Computed values

binary-encounter-Bethe (BEB) theory on G0W0 levels//ωB97X-D3(BJ) run on gaseous PbO2, name: lead dioxide (remark: this method missed its lab check; too low, as an outer core shell is left out) finished: maximum total EI cross section = 7.29 Å²
binary-encounter-Bethe (BEB) theory on G0W0 levels//ωB97X-D3(BJ) run on gaseous Fe(dmbd)(CO)2, name: dicarbonyl(2,3-dimethylbutadiene)iron (remark: not checked against measurements; a ground state's spin is unsure) finished: maximum total EI cross section = 26.5 Å², energy of the electron-impact ionisation cross-section maximum = 82 eV